Simulation summary

According to SevenNet-0 (machine-learned potential), Cu2CdGeS3Se in Cm (remark: without LO-TO splitting) has a highest Γ-point phonon frequency of 321 1/cm.